Calculated properties

MoF₅(g) + 5/2 HCHO(g) → Mo(s) + 5/2 CO(g) + 5 HF(g) by CCSD(T) with measured sublimation enthalpies → change in enthalpy on reaction, ΔH, at 298 K -1.15 eV
net reaction IrF₆(gas) + 3 CH₃CH(CH₃)OH(gas) → Ir(solid) + 3 CH₃C(CH₂)OH(gas) + 6 HF(gas) by CCSD(T) with measured sublimation enthalpies → change in enthalpy on reaction, ΔH, at 298 K -4.56 eV
reaction Ru(dmbd)(CO)3(g) + 5/4 CH3CH2OH(g) → Ru(s) + 5/4 dmbd(g) + 5/4 CH3CHO(g) + 3/2 CO2(g), dmbd: 2,3-dimethylbutadiene by ωB97M-V with measured sublimation enthalpies (remark: this method missed its lab check) → change in enthalpy on reaction, ΔH, at 298 K -0.29 eV
the reaction TiI4(g) + 2 SiH4(g) → TiSi2(s) + 2 H2(g) + 4 HI(g) by CCSD(T) with measured sublimation enthalpies and rev-vdW-DF2's formation energy of the solid → change in enthalpy on reaction, ΔH, at 298 K 1.75 eV
reaction Rh(Me-amd)(CO)2(g) + 5/2 O3(g) → Rh(s) + CH3NC(CH3)NCH2(g) + 2 CO2(g) + 5/2 O2(g) + 1/2 H2O(g), Me-amd: N,N'-dimethylacetamidinate by ωB97M(2) with measured sublimation enthalpies (remark: the same calculation in ωB97M-V missed its lab check) → change in enthalpy on reaction, ΔH, at 298 K -9.87 eV
the reaction Ni(CH2CHCH2)Cp(g) + 2/3 Si3H8(g) → NiSi2(s) + CpH(g) + CH3CHCH2(g) + 5/3 H2(g) by ωB97M-V with measured sublimation enthalpies and rev-vdW-DF2's formation energy of the solid (remark: this method missed its lab check) → change in enthalpy on reaction, ΔH, at 298 K -3.14 eV
reaction Ir(EtCp)(cod)(g) + Al(CH3)3(g) → IrAl(s) + 18/7 cyclo[C(CCH2)CHCHCHCH](g) + 51/7 H2(g), cod: 1,5-cyclooctadiene by ωB97M(2) with measured sublimation enthalpies and rev-vdW-DF2's formation energy of the solid (remark: the same calculation in ωB97M-V missed its lab check) → change in enthalpy on reaction, ΔH, at 298 K 7.89 eV
reaction Rh(acac)(CO)2(g) + Al(C2H5)3(g) → RhAl(s) + CH3CCC(CH3)O(g) + CH3CHO(g) + 2 C2H4(g) + 2 CO(g) + 2 H2(g), acac: acetylacetonate by ωB97M(2) with measured sublimation enthalpies and rev-vdW-DF2's formation energy of the solid (remark: the same calculation in ωB97M-V missed its lab check) → change in enthalpy on reaction, ΔH, at 298 K 3.02 eV
reaction Ta(N(CH3)2)5(g) + 2 SiCl4(g) + 3/2 H2(g) → TaSi2(s) + 5 HCN(g) + 5 CH4(g) + 8 HCl(g) by ωB97M-V with measured sublimation enthalpies and rev-vdW-DF2's formation energy of the solid (remark: this method missed its lab check) → change in enthalpy on reaction, ΔH, at 298 K 10.02 eV
the reaction Ni(iPr-dad)2(g) + SiHCl3(g) + H2(g) → NiSi(s) + 2 CH3C(CH2)NH2(g) + 2 CH2CNH(g) + 3 C2H4(g) + 3 HCl(g), iPr-dad: 1,4-diisopropyl-1,4-diazabutadiene by ωB97M-V with measured sublimation enthalpies and rev-vdW-DF2's formation energy of the solid (remark: this method missed its lab check) → change in enthalpy on reaction, ΔH, at 298 K 6.51 eV
the reaction Ti(N(CH3)2)4(g) + 7 AlH3(N(CH3)3)(g) → Al3Ti(s) + 4 AlH2(N(CH3)2)(g) + 7 N(CH3)3(g) + 13/2 H2(g) by ωB97M(2) with measured sublimation enthalpies and rev-vdW-DF2's formation energy of the solid (remark: the same calculation in ωB97M-V missed its lab check) → change in enthalpy on reaction, ΔH, at 298 K 2.42 eV
reaction Ru(chd)(CO)3(g) + SiHCl3(g) → RuSi(s) + C6H6(g) + 3 CO(g) + 3 HCl(g), chd: 1,3-cyclohexadiene by ωB97M-V with measured sublimation enthalpies and rev-vdW-DF2's formation energy of the solid (remark: this method missed its lab check) → change in enthalpy on reaction, ΔH, at 298 K 2.12 eV
reaction Pt(MeCp)(CH3)3(g) + SiH3CH3(g) → PtSi(s) + cyclo[C(CH2)CHCHCHCH](g) + 2 C2H4(g) + 4 H2(g) by ωB97M-V with measured sublimation enthalpies and rev-vdW-DF2's formation energy of the solid (remark: this method missed its lab check) → change in enthalpy on reaction, ΔH, at 298 K 0.31 eV
the reaction 2 Ru(C6H6)(chd)(g) + 3 SiH2I2(g) → Ru2Si3(s) + 4 C6H6(g) + 5 H2(g) + 3 I2(g), chd: 1,3-cyclohexadiene by CCSD(T) with measured sublimation enthalpies and rev-vdW-DF2's formation energy of the solid → change in enthalpy on reaction, ΔH, at 298 K -1.04 eV
reaction NbF₅(g) + 13/2 Si₂H₆(g) → NbSi₂(s) + 5/4 SiF₄(g) + 39/4 SiH₄(g) by ωB97M-V with measured sublimation enthalpies and rev-vdW-DF2's formation energy of the solid (remark: this method missed its lab check) → change in enthalpy on reaction, ΔH, at 298 K -6.08 eV
reaction 3 IrF6(g) + 35/4 SiH4(g) → Ir3Si5(s) + 15/4 SiF4(g) + 16 H2(g) + 3 HF(g) by ωB97M(2) with measured sublimation enthalpies and rev-vdW-DF2's formation energy of the solid (remark: the same calculation in ωB97M-V missed its lab check) → change in enthalpy on reaction, ΔH, at 298 K -46.91 eV
reaction Ti(N(CH3)2)4(g) + 1/2 [AlCl3]2(g) + 3/2 H2(g) → TiAl(s) + 2 HN(CH3)2(g) + 2 CH3NCH2(g) + 3 HCl(g) by CCSD(T) with measured sublimation enthalpies and rev-vdW-DF2's formation energy of the solid → change in enthalpy on reaction, ΔH, at 298 K 6.91 eV
reaction Mo(CO)₆(g) + 2 SiH₄(g) → MoSi₂(s) + 6 CO(g) + 4 H₂(g) by CCSD(T) with measured sublimation enthalpies and rev-vdW-DF2's formation energy of the solid → change in enthalpy on reaction, ΔH, at 298 K 0.58 eV
reaction CoCp2(g) + 47/14 Al(CH3)3(g) → CoAl(s) + 33/14 Al(CH3)2Cp(g) + 25/7 CH4(g) by ωB97M(2) with measured sublimation enthalpies and rev-vdW-DF2's formation energy of the solid (remark: the same calculation in ωB97M-V missed its lab check) → change in enthalpy on reaction, ΔH, at 298 K -2.12 eV
reaction 6 Al(N(CH3)2)3(g) + 1/2 [ScCl3]2(g) → Al3Sc(s) + 3 AlCl(g) + 18 CH3NCH2(g) + 9 H2(g) by ωB97M(2) with measured sublimation enthalpies and rev-vdW-DF2's formation energy of the solid (remark: the same calculation in ωB97M-V missed its lab check) → change in enthalpy on reaction, ΔH, at 298 K 29.68 eV